Computed values

With ωB97X-D3(BJ), we obtain for the gas-phase formation of Sc(CH$_{3}$S)Cl$_{2}$ and HCl from ScCl$_{3}$ and CH$_{3}$SH by protonolysis a d(Sc–S) of the new bond in the first product of 2.34 Å, a Mayer bond order (MBO) of the newly formed Sc–S bond in the first product of 1.20, a first product's Hirshfeld charge on scandium of 0.64 e, a distance between the newly bonded H and Cl atoms in the second product of 1.28 Å and a Mayer's bond order for the new hydrogen-chlorine bond in the second-listed product of 0.99.